Formula & System & Method & Remark & Result \\
\hline
2×1-reconstructed Si(100) slab with both atoms of every dimer singly Br-terminated & O atom (in Cl2MoO2; bonded to Mo, and to Si of the surface) of reacted MoO2Cl2 (turned into BrCl2MoO2 (with Br from the slab, on Si)), at a coverage of 0.85/nm² & PBEsol ΔSCF on r2SCAN+rVV10 geometries & not checked against measurements; other products may be lower; less sure, as electrons probably drifted into a level that the hole pulls down & chemical shift ΔE$_{b}$ of the oxygen 1s binding energy relative to oxygen bonded to molybdenum in MoO$_{2}$Cl$_{2}$ vapour -2.17 eV \\
bixbyite Y$_{2}$O$_{3}$ & zirconium–oxygen defect pair ($\mathrm{Zr_{Y}}$–$\mathrm{O_{i}}$), charge +1, on the Y site with 6 O at 2.25 to 2.33 Å, atom: O with 1 O at 1.48 Å, 1 Zr at 2.14 Å and 2 Y at 2.28 to 2.45 Å, part of the defect & HSE06 ΔSCF on r2SCAN geometries & such values missed their lab check & O 1s core-level shift relative to the perfect crystal 3.43 eV \\
amorphous ZrO2 on amorphous SiO2 & O atom (bonded to 1 Si at 1.60 Å and 1 Zr at 2.00 Å with an angle of 102°; 2.3 Å from the defect's centre; 1.4 Å into the amorphous SiO2 from the interface) at interstitial H (charge -1; 2.5 Å into the amorphous SiO2 from the interface) in a stack & r2SCAN ΔSCF on HSE06 geometries & atoms' shifts narrowly missed their lab check; one small model of the interface & E$_{B}$(O 1s, with defect) − E$_{B}$(O 1s, same atom without defect) -0.27 eV \\
hydroxylated α-Al$_{2}$O$_{3}$(1-102) surface with 4.1 terminal and 4.1 bridging OH groups per nm² & O atom (bonded to H and C; donating an H bond to O) of intact adsorbed acetylacetone (enol), at a coverage of 0.82/nm² & PBEsol ΔSCF on r2SCAN+rVV10 geometries & not checked against measurements; at best metastable, as a reacted form is lower & O 1s core-level shift (CLS) vs. O bonded to H and C in gas-phase Hacac -0.54 eV \\
α-cristobalite SiO2(101) with 4.9 single silanols per nm² & O atom (in C12H21O5Ti; bonded to 2 O) of the adsorbed product of the step O-Ti(C5Me5)(OMe)2* + O3 → O-Ti(OMe)2(C5Me5O3)* (earlier: Ti(C5Me5)(OMe)3 binds at O-H and loses OMe as MeOH), coverage 0.61 per nm² & PBEsol ΔSCF on r2SCAN+rVV10 geometries & not checked against measurements; the product may have lower forms; less sure, as electrons probably drifted into a level that the hole pulls down & O 1s BE shift relative to gas-phase O$_{3}$, O bonded to 2 O -7.08 eV \\
amorphous Ga-Zn oxide (Ga:Zn = 1:2) & O atom (neighbours Ga at 1.89 Å (which has 4 O), Zn at 2.00 Å (4 O), Zn at 2.04 Å (3 O), Zn at 2.11 Å (5 O); 2.8 Å from the defect) at an O vacancy (charge +2; the missing O was bonded to 1 Ga and 3 Zn; nearest metals Zn at 2.1 Å, Zn at 2.3 Å, Zn at 2.5 Å, Ga at 3.1 Å and Zn at 3.3 Å) & LAK ΔSCF on r2SCAN geometries & not checked against measurements; a learned potential made the glass; includes a lasting rearrangement of the glass; without the cell's charged background, about 0.2 eV higher per unit of positive charge & O 1s XPS binding energy shift vs. the mean over O atoms in the defect-free film 0.16 eV \\
non-crystalline HfO$_{2}$ on top of a single MoS$_{2}$ monolayer & O atom (bonded to 3 Hf at 1.97 to 2.23 Å; 3.8 Å from the defect's centre; 4.2 Å into the amorphous HfO2 from the interface) at an O vacancy with added F (charge +1; 1.0 Å into the amorphous HfO2 from the interface) in a stack & r2SCAN ΔSCF on HSE06+D3(BJ) geometries & atoms' shifts narrowly missed their lab check; one small model of the interface & E$_{B}$(O 1s, with defect) − E$_{B}$(O 1s, same atom without defect) 0.44 eV \\
p(2×2)-O/Ir(111) (0.25 ML, fcc hollow) & O atom (bonded to S) of intact adsorbed SOCl2, at a coverage of 0.98/nm² & RPBE ΔSCF on r2SCAN+rVV10 geometries & not checked against measurements; at best metastable, as a reacted form is lower & O 1s binding energy shift relative to O bonded to S in gas-phase SOCl$_{2}$ (work function of the adsorbate-free surface added) -2.81 eV \\
all-amorphous ZrO$_{2}$-on-Al$_{2}$O$_{3}$ stack & O atom (bonded to 1 Al at 1.77 Å and 2 Zr at 1.96 to 2.62 Å; 1.5 Å from the defect's centre; 0.3 Å into the amorphous ZrO2 from the interface) at an O vacancy (charge +2; 1.1 Å into the amorphous Al2O3 from the interface) in a stack & r2SCAN ΔSCF on HSE06 geometries & atoms' shifts narrowly missed their lab check; one small model of the interface & O 1s chemical shift from the average binding energy in the bulk-like region of the amorphous ZrO$_{2}$ in the absence of the defect 1.00 eV \\
pristine (0001) facet of hexagonal-phase La$_{2}$O$_{3}$ & O atom (bonded to Ru, and to La of the surface; one of 3 alike) of intact adsorbed RuO4, at a coverage of 0.83/nm² & HSE06 ΔSCF on r2SCAN+rVV10 geometries & its lab check passed, but had no case like this; the substrate's O line converged slowly; a little less sure, as it converged slowly & E$_{B}$(O 1s) − E$_{B}$(substrate O 1s) 2.36 eV \\
all-amorphous Al$_{2}$O$_{3}$-on-SiO$_{2}$ stack & O atom (bonded to 3 Al at 1.78 to 1.94 Å; 3.5 Å from the defect's centre; 3.7 Å into the amorphous Al2O3 from the other interface) at an O vacancy (charge 0; 4.4 Å into the amorphous Al2O3 from the interface) in a stack & PBEsol ΔSCF on HSE06 geometries & atoms' shifts narrowly missed their lab check; one small model of the interface; includes a wider rearrangement of the stack; atoms move off their sites & E$_{B}$(O 1s, with defect) − E$_{B}$(O 1s, same atom without defect) 0.14 eV; initial-state contribution to the O 1s core-level shift relative to the same atom without the defect 0.08 eV; final-state relaxation contribution to the O 1s BE shift vs. the same atom with no defect 0.06 eV \\
amorphous 4:2:3 indium-gallium-zinc oxide & hydroxyl's O at interstitial H (charge +1) & HSE06 ΔSCF on r2SCAN geometries & a learned potential made the glass; without the cell's charged background, about 0.2 eV higher per unit of positive charge; some sites aren't minima in HSE06; some sites include a lasting rearrangement of the glass & average O 1s binding energy shift of 24 sites with respect to the O average in the defect-free film 1.41 eV; minimum ΔE$_{B}$(O 1s) over 24 sites, referenced to the mean for O in the defect-free film 0.62 eV; O 1s chemical shift with respect to the average O 1s binding energy in the defect-free film, highest of 24 sites 1.98 eV; O 1s ⟨ΔE$_{b}$⟩ over the 4 sites with bonds to 3 In (zero at the mean O binding energy of the film without defects) 1.61 eV \\
amorphous In-Ga-Zn oxide (In:Ga:Zn = 3:2:1) & O atom (of a hydroxyl; neighbours Ga at 1.86 Å (which has 4 O), In at 2.19 Å (6 O); H at 0.995 Å; 1.0 Å from the defect) at interstitial H (charge +1; as a hydroxyl; nearest metals Ga at 2.5 Å, In at 2.7 Å, Zn at 2.8 Å, Ga at 3.1 Å and In at 3.1 Å) & HSE06 ΔSCF on r2SCAN geometries & a learned potential made the glass; includes a lasting rearrangement of the glass; without the cell's charged background, about 0.2 eV higher per unit of positive charge & O 1s XPS binding energy shift vs. the mean over O atoms in the defect-free film 2.12 eV \\
Ga$_{2}$O$_{3}$ (amorphous) & O atom (neighbours Ga at 1.89 Å (which has 4 O), Ga at 1.91 Å (4 O), Ga at 2.01 Å (5 O); 1.68 Å from the defect) at an O vacancy (charge +2; the missing O was bonded to 3 Ga; nearest metals Ga at 1.6 Å, Ga at 2.0 Å, Ga at 2.1 Å, Ga at 3.6 Å and Ga at 3.6 Å) & LAK ΔSCF on r2SCAN geometries & not checked against measurements; a learned potential made the glass; includes a lasting rearrangement of the glass; without the cell's charged background, about 0.2 eV higher per unit of positive charge & O 1s XPS binding energy shift vs. the mean over O atoms in the defect-free film 0.10 eV \\
In-Ga-O in the amorphous phase (In:Ga at. ratio 2:1) & O atom (of a hydroxyl; neighbours In at 2.18 Å (which has 6 O), Ga at 2.24 Å (6 O), In at 2.25 Å (6 O); H at 0.979 Å; 0.98 Å from the defect) at interstitial H (charge +1; as a hydroxyl; nearest metals Ga at 2.6 Å, In at 2.7 Å, In at 2.8 Å, In at 2.8 Å and Ga at 3.1 Å) & HSE06 ΔSCF on r2SCAN geometries & a learned potential made the glass; without the cell's charged background, about 0.2 eV higher per unit of positive charge & O 1s XPS binding energy shift vs. the mean over O atoms in the defect-free film 1.84 eV \\
amorphous In-Zn oxide (In:Zn = 1:5) & O atom (neighbours Zn at 1.93 Å (which has 4 O), Zn at 1.97 Å (4 O), Zn at 1.98 Å (4 O), Zn at 2.04 Å (4 O)), defect-free, quenched sample 3 & HSE06 ΔSCF on r2SCAN geometries & not checked against measurements; a learned potential made the glass & O 1s XPS binding energy shift vs. the mean over O atoms in the defect-free film 0.15 eV \\